{"compound": "Ca10N4Se3S", "space_group": "P1", "method": "SevenNet-0 (machine-learned potential)", "shear modulus (Hill average) [GPa]": 27.32, "Young's modulus (Hill average) [GPa]": 70.51, "highest zone-centre vibration of the computed cell [cm⁻¹]": 438.7, "energy of mixing from Ca5N2Se2 and Ca5N2S2 in the C2/m structure [meV/atom]": 1.065, "Poisson's ratio (Hill average)": 0.290, "longitudinal speed of sound in a polycrystal [km/s]": 5.518}
{"compound": "ScHfIr2 intermetallic", "space_group": "P4/mmm", "system": "Ti-for-Sc substitution (Ti_Sc), substituted fraction x = 1/8", "method": "HSE06 hybrid DFT", "density of states within about 0.4 eV of the Fermi level [states/eV per atom]": 0.392}
{"compound": "gold zinc germanide (Au5Zn4Ge)", "space_group": "P4/mmm", "system": "(110) surface, t_film = 6.8 Å", "method": "HSE06 hybrid DFT", "remark": "doubtful: it includes the strain energy of another functional's geometry", "surface energy [J/m²]": 0.67}
{"compound": "rock-salt PbSe", "system": "Ta-for-Pb substitution (Ta_Pb), substituted fraction x = 1/16", "method": "MACE-MPA-0 (machine-learned potential)", "substitution energy [eV]": 1.33}
{"compound": "lead cadmium sulfide (Pb2CdS3)", "space_group": "P-3m1", "system": "Br-for-S substitution (Br_S) (next to 3 Cd and 3 Pb), substituted fraction x = 1/27", "method": "PET-OMat-S (machine-learned potential)", "substitution energy [eV]": -0.39}
{"compound": "PrCo2Si2", "space_group": "I4/mmm", "system": "neutral Co vacancy, 25-atom cell", "method": "PBEsol+SOC", "density of states within about 0.4 eV of the Fermi level [states/eV per atom]": 1.760, "net spin moment of the cell [μB]": 8.724, "largest spin moment on one atom [μB]": 1.754, "largest orbital moment on one atom, in size [μB]": 1.457}
{"compound": "ScIrSn intermetallic", "space_group": "P-62m", "system": "(10-10) surface, t_film = 6.5 Å", "method": "r2SCAN meta-GGA", "surface energy [J/m²]": 1.64}
{"compound": "tantalum aluminum nitride (TaAlN2)", "space_group": "P3m1", "method": "PET-OMat-S (machine-learned potential)", "shear modulus (Hill average) [GPa]": 99.37, "Young's modulus (Hill average) [GPa]": 258.6, "elastic constant C11 [GPa]": 341.4, "elastic constant C12 [GPa]": 188.0, "elastic constant C13 [GPa]": 105.5, "elastic constant C33 [GPa]": 475.6}
{"compound": "potassium lithium fluoride (KLi2F3)", "space_group": "I4/mmm", "system": "(100) surface, t_film = 9.4 Å", "method": "N12-SX", "calculated smallest direct gap [eV]": 7.685}
{"compound": "Hf2ZrSnSe8", "space_group": "P2/m", "system": "P substituting for Se (site 2 of 4), 1 in 16", "method": "r2SCAN+D3(BJ)", "density of states within about 0.4 eV of the Fermi level [states/eV per atom]": 0.280}
{"compound": "tantalum molybdenum silicide (TaMoSi)", "space_group": "P-62m", "system": "(10-10) surface, t_film = 17.9 Å", "method": "rev-vdW-DF2", "work function [eV]": 4.75}
{"compound": "HfZr2Zn3 intermetallic", "space_group": "P4/mmm", "method": "SOGGA", "remark": "doubtful: it includes the strain energy of another functional's geometry", "energy of formation [eV per atom]": -0.27}
{"compound": "Ir2Rh intermetallic", "space_group": "P4/mmm", "method": "r2SCAN meta-GGA", "volume [Å³ per atom]": 14.0}
{"compound": "In2Ga2PSb3", "space_group": "P3m1", "system": "(11-20) surface, t_film = 4.3 Å", "method": "DFT (PBEsol)", "surface energy [J/m²]": 0.40}
{"compound": "In4PAs3", "space_group": "Cm", "system": "(010) surface, t_film = 10.7 Å", "method": "DFT-LDA", "ionization potential [eV]": 5.05}
{"compound": "YScIrNi intermetallic", "space_group": "F-43m", "system": "(110) surface, t_film = 11.6 Å", "method": "r2SCAN meta-GGA", "density of states within about 0.2 eV of the Fermi level [states/eV per atom]": 0.551}
{"compound": "bismuth indium sulfide (Bi3InS6)", "space_group": "Cm", "system": "Sb-for-Bi substitution (Sb_Bi) (site 3 of 3), substituted fraction x = 1/9", "method": "rev-vdW-DF2", "calculated widest gap near the Fermi level [eV]": 0.820, "calculated gap between filled and empty levels [eV]": 0.820}
{"compound": "Hf3ZrS7Se", "space_group": "P3m1", "system": "Sn substituting for Hf (site 2 of 3), 1 in 12", "method": "r2SCAN+D3(BJ)", "lattice constant a [Å]": 3.661, "lattice constant c [Å]": 23.69, "mean distance from the doped site to its 6 nearest neighbours [Å]": 2.632, "change in volume per atom [%]": 0.517}
{"compound": "sodium ruthenium fluoride (Na2RuF6)", "space_group": "P-31m", "system": "Mg-for-Na substitution (Mg_Na), substituted fraction x = 1/6", "method": "r2SCAN meta-GGA", "lattice constant a [Å]": 5.339, "lattice constant c [Å]": 4.552, "mean distance from the doped site to its 6 nearest neighbours [Å]": 2.042, "change in volume per atom [%]": -4.473}
{"compound": "scandium cobalt arsenide (Sc2CoAs)", "space_group": "Amm2", "method": "PET-OMat-S (machine-learned potential)", "volume [Å³ per atom]": 17.6}
{"compound": "FeNiCu2", "space_group": "P4mm", "method": "DFT (PBEsol)", "net moment [μB per atom]": 0.75}
{"compound": "RhCu2Zn5 intermetallic", "space_group": "C2/m", "system": "neutral vacant Zn site (Va_Zn) (next to 4 Rh and 8 Zn), relative to the pure elements, supercell of 32 atoms", "method": "HSE06 hybrid DFT", "remark": "doubtful: it includes the strain energy of another functional's geometry", "defect formation energy [eV]": 0.71}
{"compound": "ruthenium aluminum phosphide (Ru6Al5P)", "space_group": "Immm", "system": "neutral vacant Al site (Va_Al) (site 1 of 3), relative to the pure elements, supercell of 24 atoms", "method": "PET-OMat-S (machine-learned potential)", "defect formation energy [eV]": 3.39}
{"compound": "Cr5Co intermetallic", "space_group": "Cmmm", "system": "(100) surface, t_film = 5.9 Å", "method": "DFT (PBEsol)", "remark": "doubtful", "work function [eV]": 4.97}
{"compound": "Cr12CoRu3 intermetallic", "space_group": "Fm-3", "method": "SevenNet-0 (machine-learned potential)", "energy of formation [eV per atom]": -0.07}
{"compound": "YNi4Cu8 intermetallic", "space_group": "C2/m", "system": "neutral Ni on the Cu site (Ni_Cu) (14-fold site), relative to the pure elements, supercell of 26 atoms", "method": "r2SCAN+rVV10", "defect formation energy [eV]": 0.04}
{"compound": "RhPt2Zn4 intermetallic", "space_group": "I4/mmm", "system": "neutral vacant Rh site (Va_Rh), relative to the pure elements, supercell of 28 atoms", "method": "PET-OMat-S (machine-learned potential)", "remark": "doubtful: it relaxed to a cell whose proportions differ from the given one's by over 8%", "defect formation energy [eV]": 1.19}
{"compound": "CaPtGa6 intermetallic", "space_group": "P4/mmm", "method": "r2SCAN meta-GGA", "lattice constant a [Å]": 4.282, "lattice constant c [Å]": 8.211}
{"compound": "Cd5S4Se", "space_group": "I-4", "method": "Stillinger-Weber (force field)", "shear modulus (Hill average) [GPa]": 39.27, "Young's modulus (Hill average) [GPa]": 96.57, "elastic constant C11 [GPa]": 107.5, "elastic constant C12 [GPa]": 33.47, "elastic constant C13 [GPa]": 37.50, "elastic constant C33 [GPa]": 103.5}
{"compound": "Ca5Bi3 intermetallic", "space_group": "P63/mcm", "method": "HSE12s", "density of states within about 0.4 eV of the Fermi level [states/eV per atom]": 0.246}
{"compound": "scandium bismuth selenide (Sc6BiSe3)", "space_group": "P21/m", "method": "DFT (PBEsol)", "density of states within about 0.4 eV of the Fermi level [states/eV per atom]": 0.713, "shear modulus (Hill average) [GPa]": 31.32, "Young's modulus (Hill average) [GPa]": 81.72, "Poisson's ratio (Hill average)": 0.304, "longitudinal speed of sound in a polycrystal [km/s]": 4.529, "transverse speed of sound in a polycrystal [km/s]": 2.401}
{"compound": "Mg2Zn6S7Se", "space_group": "Pm", "system": "P-for-S substitution (P_S) (site 1 of 7), substituted fraction x = 1/14", "method": "HSE06 hybrid DFT", "remark": "doubtful: it includes the strain energy of another functional's geometry", "substitution energy [eV]": 2.84}